DFT results

Compound	Space group	Theory	Remark	Energy of mixing from SrSn2Te3 and SrSn2S3 in the Immm structure [meV/atom]
SrSn2TeS2	C2	LDA	doubtful: it includes the strain energy of another functional's geometry	36.88